Formula & Symmetry & Case & Method & Remark & Surface formation energy [J/m²] \\
\hline
ScNi8P2 (001) surface & C2/m, #12 & 13.4 Å film & DFT-HSE06 & doubtful: it includes the strain energy of another functional's geometry & 1.76 \\
CdHg2Zn2Se5 (010) surface & Imm2, #44 & 4.2 Å film & DFT (LDA) & - & 0.34 \\
PbAl2TiO6 & C2/c & (001) surface, 8.3 Å film & DFT-PBEsol & - & 1.03 \\
WPt8 (001) surface & I4/mmm, #139 & 5.8 Å film & DFT-r2SCAN & - & 2.34 \\